orthorhombic Sm2CrN3 in Immm
functional: r2SCAN linear response
Weiss temperature from linear-response exchange parameters: 232 K
mean-field T_N from linear-response exchange constants: 1325 K